DFT results

With transition-state theory on HSE06-D3(BJ)//r2SCAN+rVV10, we obtain for the reaction [CH3O3S]* + Hf(NMe2)4 → NMe2* + [CH3O3S]Hf(NMe2)3 (Hf(NMe2)4 = tetrakis(dimethylamido)hafnium) at a full inhibitor layer of methanesulfonic acid (bound by MeSO3H + NH2* → CH3SO3* + NH3; 3.4 per nm²), less one molecule per cell, on amorphous Si3N4 with 4.3 NH2 and 4.3 NH per 100 Å² of surface (surface cell area 1.16 nm², p = 10 Pa) (remark: not checked against measurements; an unconfirmed saddle; its edge-sharing tetrahedra may be unusually reactive; one patch of a glass that a learned potential made; the separated products may be too high; the slab has a lower form; with estimated vibrations) a log10(net TOF / s⁻¹) at 150 °C, without competing reactions of -17.9, a log10(net TOF / s⁻¹) at 250 °C, without competing reactions of -15.9 and a log10(net TOF / s⁻¹) at 350 °C, without competing reactions of -14.6. With transition-state theory on HSE06-D3(BJ)//r2SCAN+rVV10, we obtain for the reaction O-H* + Hf(NMe2)4 → O-Hf(NMe2)3* + HNMe2 (Hf(NMe2)4 = tetrakis(dimethylamido)hafnium) at a full inhibitor layer of pivalic acid (bound by tBuCOOH + OH* → C5H9O2* + H2O; 2.8 per nm²), less one molecule per cell, on amorphous SiO2 with 4.1 OH per nm² (1.45 nm² cell, gas at 10 Pa) (remark: not checked against measurements; from a constrained structure, not a true saddle; one patch of a glass that a learned potential made; the slab has a lower form; the true top may be higher; with estimated vibrations) a log10(net TOF / s⁻¹) at 150 °C, without competing reactions of 0.1, a log10(net TOF / s⁻¹) at 250 °C, without competing reactions of -0.9 and a log10(net TOF / s⁻¹) at 350 °C, without competing reactions of -1.6. Calculations on the reaction [C4H9O3P]H* + Ru(EtCp)2 → [C4H9O3P]Ru(EtCp)* + EtCpH (Ru(EtCp)2 = bis(ethylcyclopentadienyl)ruthenium) at a full inhibitor layer of butylphosphonic acid (bound by BuPO3H2 + OH* → PC4H10O3* + H2O; 1.4 per nm²) on amorphous WO3 with 4.1 OH/nm² (model of the native oxide on W) (surface cell area 1.46 nm², p = 10 Pa) with transition-state theory on optB88-vdW//r2SCAN+rVV10 (remark: not checked against measurements; its electronic state is in doubt; may be too low, as electrons probably enter the slab's coarsely sampled conduction band; one patch of a glass that a learned potential made; with estimated vibrations) yield a log10(net TOF / s⁻¹) at 150 °C, without competing reactions of -15.7, a log10(net TOF / s⁻¹) at 250 °C, without competing reactions of -12.1 and a log10(net TOF / s⁻¹) at 350 °C, without competing reactions of -10.2. With transition-state theory on optB88-vdW//r2SCAN+rVV10, we obtain for the reaction H2 → H* + H* on bare NiSi(010), in the setting Pnma, whose b is the shortest axis (1.13 nm² cell, gas at 10 Pa) (remark: r2SCAN+rVV10 missed its lab check on barriers; assumes that the H is carried off; the slab has a lower form) a log10(net TOF / s⁻¹) at 150 °C, without competing reactions of -0.9, a log10(net TOF / s⁻¹) at 250 °C, without competing reactions of -0.2, a log10(net TOF / s⁻¹) at 350 °C, without competing reactions of 0.3 and a log10(net TOF / s⁻¹) at 450 °C, without competing reactions of 0.7. Calculations on the reaction [C2H3O2]* + AlMe2(OiPr) → Me* + [C2H3O2]AlMe(OiPr)* (AlMe2(OiPr) = isopropoxodimethylaluminium) at a full inhibitor layer of acetic acid (bound by AcOH → C2H3O2* + ½ H2; 7.6 per nm²), less one molecule per cell, on bare Ru(0001) (1.57 nm² cell, gas at 10 Pa) with transition-state theory on r2SCAN+rVV10 (remark: not checked against measurements; the product can fall back, so it assumes a further step that takes 1 s; with estimated vibrations) yield a log10(net TOF / s⁻¹) at 150 °C, without competing reactions of 4.4, a log10(net TOF / s⁻¹) at 250 °C, without competing reactions of 3.7 and a log10(net TOF / s⁻¹) at 350 °C, without competing reactions of 1.0. Calculations on the reaction HfCpCl3 → Hf(C5H5)Cl2* + Cl* (HfCpCl3 = trichloro(cyclopentadienyl)hafnium) at a full inhibitor layer of bis(dimethylamino)dimethylsilane (bound by SiMe2(NMe2)2 → SiC4H12N* + C2H6N*; 1.3 per nm²), less one molecule per cell, on clean (110) facet of W (surface cell area 1.48 nm², p = 10 Pa) with transition-state theory on r2SCAN+rVV10 (remark: not checked against measurements; an upper limit; with estimated vibrations) yield a log10(net TOF / s⁻¹) at 150 °C, without competing reactions of 4.1, a log10(net TOF / s⁻¹) at 250 °C, without competing reactions of 4.1 and a log10(net TOF / s⁻¹) at 350 °C, without competing reactions of 4.1. With transition-state theory on rev-vdW-DF2//r2SCAN+rVV10, we obtain for the reaction [C2H5O]* + Ru(tmm)(CO)3 → [C2H5O]Ru(tmm)(CO)2* + CO (Ru(tmm)(CO)3 = tricarbonyl(trimethylenemethane)ruthenium) at a full inhibitor layer of ethanol (bound by EtOH → C2H5O* + ½ H2; 5.9 per nm²) on clean (110) facet of Mo (surface cell area 1.54 nm², p = 10 Pa) (remark: not checked against measurements; from a constrained structure, not a true saddle; the final products' energy is unknown; with estimated vibrations) a log10(net TOF / s⁻¹) at 150 °C, without competing reactions of -34.4, a log10(net TOF / s⁻¹) at 250 °C, without competing reactions of -28.4 and a log10(net TOF / s⁻¹) at 350 °C, without competing reactions of -24.3. With transition-state theory on optB88-vdW//r2SCAN+rVV10, we obtain for the reaction Hf(NMe2)4 → C8H23HfN4* + H* (by C-H scission; Hf(NMe2)4 = tetrakis(dimethylamido)hafnium) at a full inhibitor layer of acetic acid (bound by AcOH → C2H3O2* + H*; 3.2 per nm²), less one molecule per cell, on bare C54-TiSi2(001) (1.57 nm² cell, gas at 10 Pa) (remark: not checked against measurements; assumes that the H is carried off; the slab has a lower form; with estimated vibrations) a log10(net TOF / s⁻¹) at 150 °C, without competing reactions of -1.1, a log10(net TOF / s⁻¹) at 250 °C, without competing reactions of -1.7 and a log10(net TOF / s⁻¹) at 350 °C, without competing reactions of -2.5.